First-principles data

DFT-PBEsol gives rhombohedral Al$_2$Cu$_2$Ni (space group R3m) a ρλ figure of merit for c-axis transport of 13.05 10⁻¹⁶ Ω m².